Computed values

rhombohedral ScMgZn17 (R3m, rhombohedral) by r2SCAN -> absorptive part of the interband relative permittivity at 0.5 eV 172, absorptive part of the interband relative permittivity at 0.75 eV 103, absorptive part of the interband relative permittivity at 1 eV 59, absorptive part of the interband relative permittivity at 1.25 eV 41, absorptive part of the interband relative permittivity at 1.5 eV 36, absorptive part of the interband relative permittivity at 2 eV 38